Ti2V2SiGe3 (Fmm2)
functional: DFT (PBE)
remark: doubtful: it includes the strain energy of another functional's geometry
energy of mixing from TiVGe2 and TiVSi2 in the Pmm2 structure: 7.229 meV/atom